[ωB97M-V//ωB97X-D3(BJ)] gaseous GaMeBr, name: bromo(methyl)gallium (remark: not checked against measurements): vertical ionization energy = 7.98 eV, adiabatic ionisation energy = 6.85 eV, electron affinity (vertical) = 1.45 eV, adiabatic electron affinity E_ea = 2.00 eV, vertical photodetachment energy of the anion = 2.39 eV
[r2SCAN] amorphous-phase InGaZnO4, O atom (bonded to 1 In and 3 Zn; 3.70 Å from the defect) at interstitial H (charge +1; as a hydroxyl; nearest metals Ga at 2.3 Å, Zn at 2.4 Å, Zn at 2.6 Å, In at 2.8 Å and In at 2.8 Å) (remark: such values missed their lab check; a learned potential made the glass; includes a lasting rearrangement of the glass; the sign means little, as η is near 1): electric quadrupole coupling constant C_Q of the O-17 nucleus = 1.64 MHz, η_Q = 0.91
[ωB97X-D3(BJ)] gaseous MnF, name: manganese monofluoride: ZPE correction = 0.038 eV, harmonic frequency ω_e = 614 cm⁻¹
[HSE06] Al2O3 on As-terminated GaAs(001), As atom (bonded to 4 Ga at 2.45 to 2.46 Å; 9.4 Å into the GaAs from the interface) in a stack (remark: one small model of the interface): IAO-derived net atomic charge q(As) in the ground state = -0.08 e
[r²SCAN+rVV10] 180° domain wall on (010) in polar orthorhombic (Pca21) ZrO2, with the tetragonal pattern kept and the polar layers in register, strained across the polar axis by +1.5% along a and 0% along b (remark: not checked against measurements): computed band gap (of a single domain, on the supercell's k-mesh) = 4.4 eV, computed band gap (with the walls, on the supercell's k-mesh) = 4.3 eV, ΔE_VBM relative to a single domain = 0.10 eV, conduction band edge energy referenced to the single-domain conduction band edge = 0.04 eV
[r2SCAN] molybdenum disilicide (MoSi2) (I4/mmm, #139), C11b structure, in tension along [111], other stresses relaxed (remark: past the first instability in r2SCAN): volumetric strain at a tensile strain of 12.5% = 9.1 %, volumetric strain at a tensile strain of 15% = 10.9 %, volumetric strain at a tensile strain of 16.3% = 11.9 %, volumetric strain at a tensile strain of 16.9% = 12.3 %, volumetric strain at a tensile strain of 17.5% = 12.7 %, volumetric strain at a tensile strain of 18.1% = 13.2 %
[unimolecular rate theory on CCSD(T)//PBE0-D3(BJ)] gaseous TaBr4, 10 Pa in 100 Pa of N2 (remark: the same calculation in ωB97M-V missed its lab check on main-group rates; a ground state's spin is unsure): log10 of the upper limit to the total single-step unimolecular decomposition rate in s⁻¹ at 100 °C = -34.1, log10 of the upper limit to the total single-step unimolecular decomposition rate in s⁻¹ at 200 °C = -23.5, log10 of the upper limit to the total single-step unimolecular decomposition rate in s⁻¹ at 300 °C = -16.8, log10 of the upper limit to the total single-step unimolecular decomposition rate in s⁻¹ at 400 °C = -12.3
[HSE06 ΔSCF on r²SCAN+rVV10 geometries] (0001) surface of β-Si3N4 with NH2 and NH coverages of 6.0 and 6.0 nm⁻², surface N atom (bonded to 2 Si, and to Ga of the adsorbate; 1.4 Å below the adsorbate-free surface's top heavy atom) beside the adsorbed product of the step N-H* + GaEt3 → N-GaEt2* + C2H6, coverage 0.67 per nm² (remark: its lab check passed, but had no case like this; the product may have lower forms): N 1s binding energy (referenced to the vacuum level of the adsorbate-free surface, calibrated to one measured line) = 400.04 eV, N 1s core-level shift with respect to the substrate line = -0.40 eV
[ωB97M-V/SMD//B3LYP-D4] third intermediate in the aqueous cleavage of the Si-N bond of Si(NHSiH3)2F-NHSiH3 (a cluster model of silicon nitride) by HF with acetic acid, 3 further explicit waters, etchant at 1 mol/L, its parts already together, associative path; at this point: adduct: Si–N(leaving group) Wiberg bond index = 0.51, charge of the central Si in Knizia's intrinsic atomic orbital scheme = 1.83 e, partial charge on the leaving nitrogen from intrinsic atomic orbital analysis = -0.94 e
[rev-vdW-DF2] reaction Mo(CH3C(CH2)(CH3)N)((CH3)3CN)(N(CH3)2)2* → Mo((CH3)3CN)(N(CH3)2)2* + CH3C(CH2)(CH3)N* on Mo(111) (remark: further bonds break past the saddle): length of the breaking Mo-N bond in the transition state = 2.69 Å, ν_imag of the transition state (magnitude, slab frozen) = 86 cm⁻¹, q_Bader(ads) at the TS = -2.23 e, ZPE correction to E_a,fwd = -0.03 eV
[ωB97M-V/C-PCM//B3LYP-D4] aqueous-phase Si-C bond scission by acidic hydrolysis (H3O⁺) in the Si(OH)3-CH2SiH3 cluster model of SiC or SiCO, 3 further explicit waters, etchant at 1 mol/L, dissociative path (remark: this method missed its lab check; probably too high, as the hydronium must stay beside the bond): ΔG of the reactant complex vs. separated reactants (25 °C) = 25.5 kJ mol⁻¹, free energy of TS1 (H transfer) relative to isolated reactants at 25 °C = 160.1 kJ mol⁻¹, IM1 Gibbs energy minus the sum of the isolated reactant Gibbs energies (bond unbroken, T = 25 °C) = 136.6 kJ mol⁻¹, ΔG(isolated reactants → transition state 2) for Si–C cleavage accompanied by H transfer at 25 °C = 149.6 kJ mol⁻¹, G_IM2 − ΣG(isolated reactants) at 25 °C (bond-cleaved intermediate with the vacated site unoccupied) = 136.0 kJ mol⁻¹, Gibbs energy of the third intermediate relative to the separated reactants (with the bond broken and nothing in its place, 25 °C) = 112.1 kJ/mol
[ωB97M-V/SMD//B3LYP-D4 with no outer waters] aqueous equilibrium [AsO2(HO2)2]⁻ + H2O2 + H2O ⇌ [As(HO2)3(OH)3]⁻, ligand, in any protonation state: peroxide (remark: not checked against measurements, and ωB97M-V/SMD's mean absolute error on binding constants is 8.1 log units): log K at 25 °C = -3.1, ΔG°_rxn(25 °C) = 18.0 kJ mol⁻¹
[HSE06 ΔSCF on r²SCAN geometries] amorphous indium-gallium oxide (1:2 In:Ga), metal with a share of the trapped electrons at an O vacancy holding one H (charge -1; with two electrons trapped on metals) (remark: not checked against measurements; a learned potential made the glass; some sites may ionize in a larger cell; most sites are probably less stable than at charge +1): In 3d binding energy shift scatter (1σ, 8 sites where the selected atom is In) = 0.43 eV
[PBE0-D3(BJ)//ωB97X-D3(BJ)] the gas-phase ion-pair formation e⁻ + GaCl2I → GaCl2⁺ + I⁻ + e⁻ (remark: not checked against measurements): 0 K thermochemical limit for the reaction = 8.11 eV
[r²SCAN + a Boltzmann size-effect model] Mg (I4/mmm), (110) top surface, current along [1-11], single crystal with fully diffuse surfaces (remark: in this method it relaxed into a higher symmetry; the lattice has imaginary phonons at 295 K in one or more functionals): thin-film resistivity at 295 K and 5 nm thickness = 10.1 μΩ-cm, thin-film resistivity at 295 K and 10 nm thickness = 7.15 μΩ-cm, thin-film resistivity at 295 K and 20 nm thickness = 5.36 μΩ-cm
[r2SCAN] P impurity at the (10-11) symmetric tilt boundary with [1-210] tilt axis in hexagonal close-packed Ru, substituting on the most compressed Ru site, one solute atom per 0.66 nm² (remark: this method missed its lab check): solute segregation energy, referenced to a substitutional site in bulk Ru (negative values favour segregation) = -1.13 eV
[HSE06 on r²SCAN geometries] amorphous mixed oxide of indium, gallium and zinc in the atomic proportions 1:1:2, O atom (bonded to 2 In, 1 Ga and 1 Zn; 3.45 Å from the defect) at an O vacancy (charge 0; the missing O was bonded to 2 In and 2 Zn; nearest metals Zn at 1.7 Å, In at 1.8 Å, In at 2.5 Å, Zn at 2.6 Å and Zn at 3.5 Å) (remark: such values missed their lab check; a learned potential made the glass): electric quadrupole coupling constant C_Q of the O-17 nucleus = -2.15 MHz
[scalar-relativistic LDA] Tc–Tc pair (neutral atoms, isolated), lowest electronic state found, relative to the separate atoms (remark: not checked against measurements): pair interaction energy at an interatomic distance of 0.3 Å = 10892.7 eV, pair interaction energy at an interatomic distance of 0.35 Å = 7447.5 eV, pair interaction energy at an interatomic distance of 0.4 Å = 5219.4 eV, pair interaction energy at an interatomic distance of 0.45 Å = 3664.1 eV, pair interaction energy at an interatomic distance of 0.5 Å = 2654.9 eV, pair interaction energy at an interatomic distance of 0.6 Å = 1502.4 eV
[transition-state theory on r²SCAN+rVV10] Si(100)-(2×1):H with one H per dimer atom, tricarbonyl(2,3-dimethylbutadiene)ruthenium adsorbed, 1.18 nm² cell (remark: not checked against measurements): common logarithm of k_des in s⁻¹ for the molecularly adsorbed species leaving intact at 150 °C = 12.5
[r²SCAN on HSE06 geometries] hexagonal germania, B_{Ge} defect, charge 0, spin 1/2, about C1 symmetry, nucleus: Ge with 4 O at 1.73 to 1.78 Å, 1.78 Å from the atom with the most spin (remark: the sign means little, as η is near 1): nuclear quadrupole coupling constant C_Q of ⁷³Ge = 5.70 MHz
[ωB97M-V/SMD//B3LYP-D4] aqueous cleavage of the Si-N bond of Si(SiH3)(NH2)2-NHSiH3 (a cluster model of silicon-rich nitride) by water, 3 further explicit waters, in pure water, associative path (remark: this method missed its lab check; the change with temperature is unreliable; ωB97M-V's Si-N barriers are far below those from measured etch rates): Δ‡G at 80 °C (greatest increase from the reactants or any preceding local minimum) = 83.0 kJ mol⁻¹, log10(k_Eyring/s⁻¹) per bond at 80 °C in pure water = 0.6, Δ‡G at 160 °C (greatest increase from the reactants or any preceding local minimum) = 97.1 kJ mol⁻¹, log10(k_Eyring/s⁻¹) per bond at 160 °C in pure water = 1.3
[rev-vdW-DF2] AlH3F/RhAl(110) with mixed Al/Rh termination: shortest Al-Rh distance (adsorbate Al, surface Rh) = 2.55 Å, d_min(Al_ads-Al_surf) = 2.78 Å, shortest F-Al distance (adsorbate F, surface Al) = 1.91 Å, shortest H-Rh distance (adsorbate H, surface Rh) = 1.65 Å, Al-F bond length of the adsorbed species = 1.82 Å, length of the longest Al-H bond within the adsorbed species = 1.96 Å
[r²SCAN ΔSCF] amorphous mixed oxide of indium, gallium and zinc in the atomic proportions 2:1:3, In atom (with a share of the trapped electrons; neighbours O at 2.15, 2.31, 2.35 and 2.40 Å; nearest metal Zn at 2.76 Å; 4.5 Å from the defect) at interstitial H (charge -1; as a hydroxyl; nearest metals Zn at 2.4 Å, Zn at 2.6 Å, In at 2.7 Å, In at 2.7 Å and Zn at 2.8 Å) (remark: not checked against measurements; a learned potential made the glass; it may ionize in a larger cell; metals trap two of the electrons, and in HSE06 such forms are almost never as stable as charge +1; includes a lasting rearrangement of the glass; without the cell's charged background, about 0.2 eV higher per unit of positive charge): E_B(In 3d) − ⟨E_B(In 3d, defect-free film)⟩ = -0.61 eV
[r²SCAN+rVV10] ZrCp(NMe2)3 adsorbed on Ge(100)-(2×1), with one Cl on each dimer atom, coverage 0.78 per nm², intact (remark: the gap nearly closes, so it's sensitive to the cell and method; at best metastable, as a reacted form is lower in r2SCAN+rVV10): surface distortion energy = 0.01 eV, energy cost of distorting the adsorbate from its free geometry to its adsorbed geometry = 0.03 eV, interaction energy of the strained adsorbate and surface in the distortion/interaction analysis = -0.69 eV, non-local van der Waals contribution to the adsorption energy = -0.48 eV
[transition-state theory on r²SCAN+rVV10] OH-terminated amorphous HfO2 (6.7 OH nm⁻²), reaction O-H* + Ru(EtCp)(NC4H4) → O-Ru(EtCp)* + pyrrole (Ru(EtCp)(NC4H4) = (ethylcyclopentadienyl)(pyrrolyl)ruthenium), 1.19 nm² cell, gas at 10 Pa (remark: not checked against measurements; one patch of a glass that a learned potential made): Arrhenius desorption energy E_des of the gaseous product, T = 250 °C = 0.61 eV, log10 of the product desorption prefactor in s⁻¹ (250 °C) = 17.4, log10 of the desorption rate constant of the gaseous product in s⁻¹ at 250 °C = 11.6
[rev-vdW-DF2] reaction Zr(N(CH3)2)2(Cp)* → Zr(N(CH3)2)(Cp)* + N(CH3)2* on Si-terminated ZrSi2(021) (axes c < a < b) (remark: the barrier may be far too high, as the path may not begin at the reactant's lowest pose): length of the breaking Zr-N bond in the transition state = 2.90 Å, ν_imag of the transition state (magnitude, slab frozen) = 55 cm⁻¹, q_Bader(ads) at the TS = -0.34 e, ZPE correction to E_a,fwd = 0.00 eV
[r2SCAN] silicon carbide (SiC) (P6_3mc, #186), B_Si at the Si core of the basal-plane 30° Shockley partial dislocation, 4H polytype, Burgers vector 1/3⟨1-100⟩, line along ⟨11-20⟩, glide plane (0001), core structure: glide set, with its core atoms paired along the line, one defect per 12.3 Å of line (remark: this method missed its lab check in Si): dislocation binding energy for a Fermi level 0.44 eV above the valence band maximum, positive if attractive = 2.78 eV, dislocation binding energy for a Fermi level 2.44 eV above the valence band maximum, positive if attractive = 0.72 eV
[scalar-relativistic r²SCAN] isolated neutral Ar–Re atom pair, lowest electronic state found, the interaction energy over the bare nuclei's repulsion (remark: not checked against measurements; lacks spin-orbit coupling, which matters here): φ(r = 1.6 Å) = 0.00102, φ(r = 1.8 Å) = 0.000572, φ(r = 2 Å) = 0.000321, φ(r = 2.2 Å) = 0.000187, φ(r = 2.4 Å) = 0.000115, φ(r = 2.6 Å) = 7.31e-05
[r²SCAN+rVV10//rev-vdW-DF2] surface reaction CH(a) → C(a) + H(a) on the Rh(111) facet (remark: not checked against measurements; the slab's lower magnetic state isn't used): ΔE_rxn (species adsorbed separately) = 0.17 eV
[optB88-vdW//rev-vdW-DF2] splitting of CHCC* into CH* + C2* on the mixed aluminum/nickel-terminated NiAl(110) surface (remark: the same calculation in rev-vdW-DF2 missed its lab check): activation energy from the adsorbed reactant = 1.35 eV
[r2SCAN] Sn on Ga's site with added H near the interface of amorphous SiO2 on amorphous InGaZnO4 (model 2), 6.3 Å into the amorphous InGaZnO4 from interface 1 (remark: one site in one model; not checked against measurements): reaction energy for defect passivation using H2 molecules as source or sink of atoms, Fermi level at the middle of the amorphous InGaZnO4 band gap (exothermic negative) = -1.77 eV
[ωB97M-V/C-PCM//B3LYP-D4] the aqueous oxidation of the Ge-Si bond of GeH2(SiH3)-SiH3 (a cluster model of SiGe) by H2SO5, 3 further explicit waters, etchant at 1 mol/L, its parts already together, one-step oxidation (remark: this method missed its lab check; ωB97M-V's barriers for Ge and SiGe are far above those from measured etch rates): Δ‡G at 25 °C (greatest increase from the reactants or any preceding local minimum) = 142.1 kJ mol⁻¹, common logarithm of the transition-state theory (TST) rate per bond per second with 1 molar pre-associated etchant at 25 °C = -12.1